Simulation summary

the reaction SiO* → O* + Si* on Ru(0001)
functional: rev-vdW-DF2
remark: not checked against measurements
reaction energy relative to isolated adsorbed species, without coadsorbate interactions: -0.41 eV